Simulation summary

According to r2SCAN, Ti at the Σ3 (112)[1-10] symmetric tilt grain boundary in fcc Al (one solute atom per 0.78 nm²) (remark: not checked against measurements; may depend on the cell's size) has an E(solute at its most stable site on either fracture surface) − E(solute on a substitutional site in bulk Al) of 0.21 eV.